Computed values

DFT (PBE) predicts that MgCdZnTe3 (P3m1) has a hole eff. mass (directional harmonic avg.) of 0.228 m₀, a Hill shear modulus of 14.88 GPa, a VRH-averaged elastic modulus E of 39.32 GPa, an elastic stiffness coefficient c11 of 58.90 GPa and an elastic stiffness coefficient c12 of 25.66 GPa.
DFT (PBE) gives Si2GeO6 (C2) (+1% uniaxial strain along [010]) (remark: doubtful) a hole eff. mass (directional harmonic avg.) of 3.589 m₀.
r2SCAN meta-GGA gives Ga3AlN4 (P3m1) a hole eff. mass (directional harmonic avg.) of 0.579 m₀.
DFT (PBE) gives PbFCl (P63/mmc) (-0.5% uniaxial strain along [0001]) a hole eff. mass (directional harmonic avg.) of 1.046 m₀, a strain energy of 0.078 meV atom⁻¹ and a σ (uniaxial, tension positive) of -0.155 GPa.
DFT (PBEsol) gives GeSiN2O (Cc) (remark: doubtful) a hole eff. mass (directional harmonic avg.) of 5.001 m₀.
DFT-LDA gives Al4PAs3 (Pmm2) (remark: doubtful) a hole eff. mass (directional harmonic avg.) of 0.277 m₀.
DFT (PBE) gives Hf3ZrO8 (I-42m) (+1% biaxial strain in the (001) plane) (remark: doubtful) a hole eff. mass (directional harmonic avg.) of 1.514 m₀.
Experiment gives unstrained Se (trigonal, P3121) a hole mass of 1.4 m_e (density-of-states). r2SCAN+rVV10 gives Se (P3121) (+3% biaxial strain in the (0001) plane) a hole eff. mass (directional harmonic avg.) of 0.430 m₀, a strain energy of 2.514 meV atom⁻¹ and a direction-averaged in-plane stress σ_ip (positive for tension) of 0.537 GPa.
PBE+D3(BJ) predicts that CrO3 (Ama2) (-0.8% biaxial strain in the (010) plane) (remark: doubtful) has a hole eff. mass (directional harmonic avg.) of 2.536 m₀.
DFT (PBE) predicts that MgCdW2O8 (P2) has a hole eff. mass (directional harmonic avg.) of 2.216 m₀.
PBE+U gives SnSrTi2O6 (P4mm) (remark: doubtful) a hole eff. mass (directional harmonic avg.) of 0.734 m₀.
RPBE predicts that Cs2Ca2Cl5Br (Cmmm) (remark: doubtful) has a hole eff. mass (directional harmonic avg.) of 1.796 m₀.
DFT (PBE) predicts that Ca2ScTaO6 (Amm2) (remark: doubtful) has a hole eff. mass (directional harmonic avg.) of 1.553 m₀.
PBE+SOC predicts that MgCdTe2 (P3m1) (+1.5% biaxial strain in the (0001) plane, other dimensions held) has a hole eff. mass (directional harmonic avg.) of 0.233 m₀.
WC predicts that SiSnO4 (P-4m2) has a hole eff. mass (directional harmonic avg.) of 1.432 m₀.
optB86b-vdW gives SnSi5 (Imm2) (at 1.5 GPa) (remark: doubtful: the gap is so narrow that the bands may be inverted) a hole eff. mass (directional harmonic avg.) of 0.195 m₀.